Computed values

PBEsol's harmonic phonons gives LaYO4 (Cm, No. 8) a zero-point shift of the gap at a fixed lattice of -1132 meV and a shift of the gap at 300 K at a fixed lattice of -1313 meV.